Formula & System & Theory & Remark & Result \\
\hline
hydroxylated monoclinic HfO2(001), with 7.6 bridging OH per nm² & surface O atom (bonded to 2 Hf, and to Hf of the adsorbate; 0.2 Å below the adsorbate-free surface's top heavy atom) beside the adsorbed product of the step O-H* + (O)2Hf(NMe2)2* → (O)3Hf(NMe2)* + HNMe2 (earlier: Hf(NMe2)4 binds at O-H and loses NMe2 as HNMe2, then the grafted group loses NMe2 as HNMe2 to another O-H), coverage 0.95 per nm² & HSE06 ΔSCF on r2SCAN+rVV10 geometries & its lab check passed, but had no case like this; the product may have lower forms & core-level O 1s binding energy (from the vacuum level of the adsorbate-free surface, calibrated to one measured line) 535.51 eV; core-level O 1s binding-energy shift (relative to the substrate's own line) 0.20 eV \\
amorphous Ta2O5 with 4.7 OH per nm² & O atom (in C8H20N2OTa; bonded to H and Ta) of the adsorbed product of the step O-Ta(NtBu)(NEt2)2* + H2O → O-Ta(NtBu)(NEt2)(OH)* + HNEt2 (earlier: Ta(NtBu)(NEt2)3 binds at O-H and loses NEt2 as HNEt2), coverage 0.79 per nm² & HSE06 ΔSCF on r2SCAN+rVV10 geometries & its lab check passed, but had no case like this; one small patch, and a learned potential made the glass; the surface is metastable, as it has a lower form; the product may have lower forms & core-level O 1s binding energy (from the vacuum level of the adsorbate-free surface, calibrated to one measured line) 536.96 eV; core-level O 1s binding-energy shift (relative to the substrate's own line) 1.64 eV \\
TMS-functionalized α-cristobalite SiO2(101) with 2.4 O-TMS and 2.4 OH per nm² & surface O atom (bonded to H and Si, and to Ti of the adsorbate; 3.3 Å below the adsorbate-free surface's top heavy atom) beside intact adsorbed TiF4, coverage 0.61 per nm² & PBEsol ΔSCF on r2SCAN+rVV10 geometries & its lab check passed, but had no case like this; one of several forms of this termination & core-level O 1s binding energy (from the vacuum level of the adsorbate-free surface, calibrated to one measured line) 538.74 eV; core-level O 1s binding-energy shift (relative to the substrate's own line) 1.51 eV \\
bare GaN(10-10) & O atom (bonded to C; one of 5 alike) of intact adsorbed Mo(CO)6, coverage 1.01 per nm² & PBEsol ΔSCF on r2SCAN+rVV10 geometries & its lab check passed, but had no case like this & core-level O 1s binding energy (from the vacuum level of the adsorbate-free surface, calibrated to one measured line) 538.53 eV \\
bare MgO(100) & surface O atom (bonded to 4 Mg, and to Si of the adsorbate; 0.7 Å above the adsorbate-free surface's top heavy atom) beside the adsorbed product of the step Si2Cl6 → SiCl3* + SiCl3* (SiCl3 = trichlorosilyl), coverage 0.71 per nm² & HSE06 ΔSCF on r2SCAN+rVV10 geometries & its lab check passed, but had no case like this; the product may have lower forms & core-level O 1s binding energy (from the vacuum level of the adsorbate-free surface, calibrated to one measured line) 536.36 eV; core-level O 1s binding-energy shift (relative to the substrate's own line) 2.66 eV \\
ZnO(10-10) (wurtzite, clean surface) & O atom (in C5HF6O2; bonded to C, and to Zn of the surface; one of 2 alike) of reacted hexafluoroacetylacetone (enol) (split into C5HF6O2 (on Zn) and H (on O)), coverage 0.75 per nm² & PBEsol ΔSCF on r2SCAN+rVV10 geometries & its lab check passed, but had no case like this; other products may be lower & core-level O 1s binding energy (from the vacuum level of the adsorbate-free surface, calibrated to one measured line) 537.26 eV; core-level O 1s binding-energy shift (relative to the substrate's own line) 1.65 eV \\
hydroxylated h-La2O3(0001) with 10.0 OH nm⁻² & surface O atom (bonded to H and 2 La; accepting an H bond from O, donating an H bond to O; 0.4 Å below the adsorbate-free surface's top heavy atom) beside the adsorbed product of the step OH* + H2O2 → OOH* + H2O, coverage 0.83 per nm² & HSE06 ΔSCF on r2SCAN+rVV10 geometries & its lab check passed, but had no case like this; one of several forms of this termination; the surface is metastable, as it has a lower form; the product may have lower forms; a little less sure, as it converged slowly & core-level O 1s binding energy (from the vacuum level of the adsorbate-free surface, calibrated to one measured line) 534.37 eV \\
Si(111), with one H on each top Si atom & O atom (in C3H7O; bonded to C, and to Si of the surface) of reacted acetone (turned into C3H7O (with H from the slab, on Si)), coverage 0.87 per nm² & HSE06 ΔSCF on r2SCAN+rVV10 geometries & other products may be lower & core-level O 1s binding energy (from the vacuum level of the adsorbate-free surface, calibrated to one measured line) 536.04 eV \\
hydroxylated β-Ga2O3(010) surface with 5.8 terminal and 5.8 bridging OH groups per nm² & O atom (in CHO2; bonded to C; accepting an H bond from O) of reacted HCOOH (split into CHO2 (on Ga) and H (on O)), coverage 0.73 per nm² & HSE06 ΔSCF on r2SCAN+rVV10 geometries & its lab check passed, but had no case like this; other products may be lower & core-level O 1s binding energy (from the vacuum level of the adsorbate-free surface, calibrated to one measured line) 537.12 eV; core-level O 1s binding-energy shift (relative to the substrate's own line) 1.37 eV \\
uncovered (100) face of Si0.5Ge0.5, reconstructed into asymmetric dimers with primitive (2×2) periodicity & O atom (bonded to 2 Si of the surface) of adsorbed atomic O, coverage 0.82 per nm² & r2SCAN ΔSCF on r2SCAN+rVV10 geometries & one random arrangement of the alloy; a bond of the surface opens & core-level O 1s binding energy (from the vacuum level of the adsorbate-free surface, calibrated to one measured line) 536.12 eV \\
TiN(111), with a full layer of NH in the places of the next N & O atom (bonded to H and C; accepting an H bond from N, donating an H bond to O) of intact adsorbed hexafluoroacetylacetone (enol), coverage 1.08 per nm² & RPBE ΔSCF on r2SCAN+rVV10 geometries & its lab check passed, but had no case like this; an idealized termination; a bond of the surface opens & core-level O 1s binding energy (from the Fermi level, calibrated to one measured line) 533.44 eV \\
pristine (-111) facet of m-ZrO2 & O atom (bonded to C and Si, and to Zr of the surface; one of 3 alike) of intact adsorbed Si(OEt)4, coverage 0.75 per nm² & PBEsol ΔSCF on r2SCAN+rVV10 geometries & its lab check passed, but had no case like this & core-level O 1s binding energy (from the vacuum level of the adsorbate-free surface, calibrated to one measured line) 537.65 eV; core-level O 1s binding-energy shift (relative to the substrate's own line) 2.31 eV \\